Compound; Space group; Case; Functional; Remark; Largest atomic spin magnetic moment [μ_B]
cubic ZrO2; Fm-3m; neutral H interstitial, 24-atom cell; DFT-PBE; doubtful; 0.309